Computed values

Formula	Space group	Case	measured	Theory	Remark	Result
gaseous AlMe2(NEt2)	-	-	-	PBE0-D3(BJ)	-	distance from the central Al to the ligand C atom 1.956 Å; distance from the central Al to the ligand N atom 1.782 Å; partial charge on the central Al from IAO population analysis 1.13 e; Bader charge of the central Al atom 2.33 e
gaseous CuCp(py)	-	name: (cyclopentadienyl)(pyridine)copper	-	PBE0-D3(BJ)//ωB97X-D3(BJ)	not checked against measurements; the double hybrid and the other functionals disagree	VIE 6.51 eV; AIE 6.42 eV
gaseous TaCl(NMe2)	-	name: chloro(dimethylamido)tantalum	-	ωB97X-D3(BJ)	a ground state's spin is unsure	zero-point energy 2.255 eV
dissociative electron ionisation of an isolated GeCl3Br molecule giving neutral GeCl3, Br⁺ and 2 outgoing electrons	-	-	-	CCSD(T)//ωB97X-D3(BJ)	not checked against measurements	thermodynamic energy threshold E_thr at 0 K 14.90 eV
amorphous Ga2O3	-	O atom (bonded to 3 Ga; 3.96 Å from the defect) at interstitial H (charge -1; as H on metal; nearest metals Ga at 1.6 Å, Ga at 2.0 Å, Ga at 2.7 Å, Ga at 2.8 Å and Ga at 3.2 Å)	-	LAK on r2SCAN geometries	such values missed their lab check; a learned potential made the glass; usually not the lowest form at this charge	C_Q(¹⁷O) 4.51 MHz
dried amorphous SiO2, with strained, exposed Si and 1.4 free OH per nm²	-	reaction O-H* + GeH4 → O-GeH3* + H2, 1.45 nm² cell	-	r2SCAN+rVV10	one patch of a glass that a learned potential made; the slab has a lower form	d_Ge-O (new bond, product state) 1.80 Å
clean (110) facet of W	-	reaction HfCl4 → HfCl3* + Cl* at a full inhibitor layer of tris(dimethylamino)(methyl)silane (bound by SiMe(NMe2)3 → SiC5H15N2* + C2H6N*; 1.3 per nm²), less one molecule per cell,, simulation cell cross-section 1.48 nm²	-	rev-vdW-DF2//r2SCAN+rVV10	not checked against measurements	apparent barrier (transition state vs. separated reactants) -2.53 eV; reaction barrier from the adsorbed state 0.34 eV; shift of the transition-state energy by the inhibitor, inhibited less uninhibited surface, each at its best site 0.09 eV; energy of the adsorbed products relative to the separated reactants -2.59 eV
GaP	F-43m	interstitial Na at the intrinsic stacking fault on (111), charge +1	-	PBEsol on rescaled r2SCAN geometries (VASP)	not checked against measurements; uncertain by about 0.005 eV from the potential step across the fault	minimum segregation energy over sites in the planar fault, for the side of the polar fault on which the defect has the lower energy, negative if bound to the fault -0.529 eV
acetylacetone (enol) adsorbed on a free monolayer of MoS2	-	coverage 0.72 per nm², intact	-	RPA+rSE@PBEsol//r2SCAN+rVV10	not checked against measurements	ΔE_ads (negative means binding) -0.52 eV
RuSi	Pm-3m	Al at the Ru position	-	RPBE + defect scattering theory	not checked against measurements	specific residual resistivity (dilute limit) 3.63 μΩ cm per at.%
clean NiSi(010) slab (Miller indices referred to the Pnma cell with b shortest)	-	Br atom (bonded to Si of the surface) of reacted SiBr4 (split into Br3Si (on Ni and Si) and Br (on Si)), surface coverage 0.89 nm⁻²	-	r2SCAN+rVV10	the thin slab distorts; the surface is metastable, as it has a lower form; other products may be lower	Br(adsorbate)-Si(surface) bond distance 2.27 Å; vertical offset Δz from the highest non-H atom of the pre-adsorption surface 2.2 Å
clean Si(001)-(2×1) apart from the reaction site	-	reaction Br* + H* → HBr(g) (recombinative desorption) at the two atoms of one dimer (Si-Br and Si-H), periodic surface cell, 2.36 nm²	-	rev-vdW-DF2//r2SCAN+rVV10	not checked against measurements	net reaction energy to the desorbed, separated products 2.73 eV
wurtzite GaN with Sr on 12.5% of the cation sites and Ti on 12.5% of the cation sites	-	stress-free, one quasi-random Ga36Sr6Ti6N48 cell, lowest unconstrained path found for polarization reversal in 48 formula units	-	DFT-r2SCAN	not checked against measurements	activation barrier for ferroelectric switching 77.4 meV per formula unit
amorphous InGaZnO4 (cooled at 3 K/ps)	-	O atom (bonded to 2 Ga and 1 Zn; 2.65 Å from the defect) at an O vacancy (charge 0; the missing O was bonded to 2 In and 1 Ga; nearest metals Ga at 1.5 Å, In at 1.8 Å, In at 2.4 Å, Zn at 3.2 Å and Zn at 3.2 Å)	-	HSE06 on r2SCAN geometries	such values missed their lab check; a learned potential made the glass	C_Q(¹⁷O) 5.35 MHz
sandwich of non-crystalline ZrO2 between TiN(001) slabs (oxygen content raised by 5.2 atoms per nm²)	-	Zr atom (bonded to 7 O at 2.05 to 2.29 Å; 3.6 Å into the amorphous ZrO2 from the electrode's outer plane) in a stack	-	DFT-r2SCAN	one small model of the interface	ground-state Bader charge of Zr 2.67 e; increase in electron population on the core-hole atom from states within about 1 eV of the Fermi energy 0.28
cubic BAs	F-43m	Cu at the B position, defects of charge -2 at 1 × 10²⁰ cm⁻³, no scattering by free electrons or holes	-	r2SCAN + T-matrix and Boltzmann transport	this method missed its lab check on dopants that give free carriers	average inverse relaxation time for phonon-defect scattering at 1.5 THz (force-constant change ΔK only) 0.19 ns⁻¹; average inverse relaxation time for phonon-defect scattering at 2 THz (force-constant change ΔK only) 0.63 ns⁻¹; average inverse relaxation time for phonon-defect scattering at 3 THz (force-constant change ΔK only) 4.8 ns⁻¹; average inverse relaxation time for phonon-defect scattering at 4 THz (force-constant change ΔK only) 54 ns⁻¹; average inverse relaxation time for phonon-defect scattering at 6 THz (force-constant change ΔK only) 56 ns⁻¹; average inverse relaxation time for phonon-defect scattering at 8 THz (force-constant change ΔK only) 28 ns⁻¹
CH2CHC(O)CHC adsorbed on Ru(0001)	-	-	-	rev-vdW-DF2	-	nearest-neighbour C_ads–Ru_surf distance 2.01 Å; nearest-neighbour O_ads–Ru_surf distance 2.04 Å; d_max(C-C) within the adsorbate 1.47 Å; carbon–oxygen bond length in the adsorbate 1.31 Å
H2 adsorbed on Ir(111)	-	-	-	r2SCAN+rVV10//rev-vdW-DF2	the same calculation in rev-vdW-DF2 missed its lab check on binding energies	harmonic Gibbs free energy of adsorption at 10 Pa and 200 °C 0.59 eV; harmonic Gibbs free energy of adsorption at 10 Pa and 300 °C 0.71 eV; harmonic Gibbs free energy of adsorption at 10 Pa and 400 °C 0.83 eV
gas-phase dissociation toluene → C7H7 (SMILES Cc1[c]cccc1) + H	-	-	-	r2SCAN-D4//ωB97X-D3(BJ)	not checked against measurements	dissociation energy at 0 K 4.55 eV
Ni at the Σ9 symmetric tilt GB in bcc Mo with boundary plane (114) and tilt axis [1-10]	-	1.19 solute atoms/nm²	-	DFT-PBEsol	the same calculation in r2SCAN missed its lab check	minimum segregation energy over all sites, relative to the most stable bulk Mo site (negative if bound) -1.45 eV
θ-CuAl2 asymmetric 31° (-5 -3 4)/(-3 2 1) GB with interstitial O	-	site ranked 1 of 88 by stability with a machine-learned interatomic potential (1 = most stable), 0.91 solute atoms/nm²	-	DFT-PBEsol	not checked against measurements	segregation energy E_seg referenced to the lowest-energy site in bulk CuAl2 (negative = favorable) -0.23 eV
Sn–O bond scission in Sn(OH)3-OSn(OH)3, a molecular model of SnO2, via acidic hydrolysis with H3O⁺ in water	-	extra explicit H2O: 3, etchant: 1 mol/L, reaction type: hydrolysis	-	PBE0-D3(BJ)/SMD//B3LYP-D4	this method missed its lab check; includes the metal's uptake of water; the metal may hold too few waters; forms with a further bridge, which can be much lower, were left out	G_rel of the reactant complex (RC) at 25 °C, with the infinitely separated reactants set to zero -64.4 kJ mol⁻¹; Gibbs free energy of activation for Sn–O bond cleavage at 25 °C relative to the separated reactants -21.1 kJ mol⁻¹; product-complex free energy at 25 °C, referenced to the free reactants -51.0 kJ mol⁻¹
Rh + I system (two neutral atoms in free space)	-	most stable electronic state found within the spin-unrestricted approach	-	scalar-relativistic r2SCAN	-	⟨S²⟩ value at R = 1.4 Å 2.01; ⟨S²⟩ value at R = 1.5 Å 2.01; ⟨S²⟩ value at R = 1.6 Å 2.01; ⟨S²⟩ value at R = 1.8 Å 2.01; ⟨S²⟩ value at R = 2 Å 2.01; ⟨S²⟩ value at R = 2.2 Å 2.01
cubic SrTiO3	Pm-3m	Co at the Ti position	-	DD-RSH-CAM	less sure for a partly filled d or f shell; a charge may not be stable; the carriers may be the host's own; this method missed its lab check	(+3/+2) thermodynamic transition level above the valence band edge 0.78 eV; (+3/+2) thermodynamic transition level below the conduction band edge 3.48 eV
third intermediate in the aqueous oxidation of the Ge-Si bond of Ge(OH)2F-SiH3 (a cluster model of SiGe) by HO2⁻	-	3 further explicit waters, etchant at 1 mol/L, multistep oxidation; at this point: with the bond broken and nothing in its place	-	ωB97M-V/SMD//B3LYP-D4	-	q_IAO(central Ge) 0.84 e; intrinsic atomic orbital (IAO) charge of the departing silicon 1.01 e
a-In–Ga–Zn–O with cation ratio In:Ga:Zn = 1:3:2	-	Ga atom (neighbours O at 1.79, 1.79 and 1.83 Å; nearest metal In at 2.90 Å; 2.42 Å from the defect) at an O vacancy (charge +1; the missing O was bonded to 2 Ga and 1 Zn; nearest metals Zn at 2.0 Å, Ga at 2.3 Å, Ga at 2.4 Å, Ga at 3.0 Å and In at 3.4 Å)	-	LAK on r2SCAN geometries	not checked against measurements; a learned potential made the glass; the isotropic part lacks core polarization; this form is never the stable one in HSE06	A_iso(⁶⁹Ga) 792 MHz; principal value of A(⁶⁹Ga) with the smallest magnitude 738 MHz; intermediate-magnitude ⁶⁹Ga A-tensor principal component 743 MHz; ⁶⁹Ga hyperfine principal value (largest in magnitude) 895 MHz
Al3Ta	I4/mmm	(103) surface, outer planes as cut: Ta/Al/Al/Al at depths of 0.0/0.6/1.1/1.7 Å, axes: 3.8 × 3.8 × 8.6 Å	Al3Ta (phase not stated): work function 3 eV (1500 K, approximate)	rev-vdW-DF2	not checked against measurements	work function Φ 4.0 eV
P42/nmc-phase HfO2 whose cation sites are 6.25% In and whose O sites are 1.56% vacant, the vacancies compensating the dopant	-	0% biaxial strain relative to the polar phase's (001) plane, lowest-energy orientation for this phase, one Hf30In2O63 SQS cell	-	r2SCAN+rVV10	this method missed its lab check; the tetragonal cell is distorted, and is tetragonal only on average	mean static k value at fixed strain 29.6; strain-clamped static relative permittivity normal to the film, fourfold axis perpendicular to the film normal 34.9; smallest principal component of the clamped static dielectric tensor 18.7; median principal value of the static relative permittivity tensor, constant strain 34.3; highest principal static relative permittivity at constant strain 35.8
polar Pca2₁ phase of ZrO2 with 3.12 cat.% Mg and compensating vacancies on 1.56% of O sites	-	stress-free, single Zr31MgO63 special quasirandom structure, collective polarization reversal through the nonpolar tetragonal intermediate	-	DFT-PBEsol	not checked against measurements	activation barrier for ferroelectric switching 30.1 meV per formula unit; ΔE(reversed − initial), same dopant site occupancy 7.2 meV per formula unit; half the switched polarization along c 50.0 μC cm⁻²
wurtzite ZnO	-	stress-free, lowest unconstrained path found for polarization reversal in 48 formula units	-	HSE06 on r2SCAN+rVV10 geometries	not checked against measurements	activation barrier for ferroelectric switching 55.7 meV per formula unit
noncentrosymmetric orthorhombic Pca2₁ polymorph of HfO2	-	(111) film, +2% biaxial strain, single domain, axis 1 = long axis, axis 3 ∥ P (fluorite reference)	-	DFT (LDA)	not checked against measurements	d33,f along the film normal -0.60 pm/V
HfRuSb	F-43m	r2SCAN structure	-	r2SCAN+SOC + Boltzmann transport with a constant mean free path	not checked against measurements	relative resistivity change in a transverse magnetic field (orbital effect, averaged over three axes, B times mean free path of 100 T nm) 0.52 %; relative resistivity change in a transverse magnetic field (orbital effect, averaged over three axes, B times mean free path of 1000 T nm) 20 %; three-axis-averaged longitudinal orbital magnetoresistance at Bλ = 100 T·nm 0.41 %; three-axis-averaged longitudinal orbital magnetoresistance at Bλ = 1000 T·nm 14 %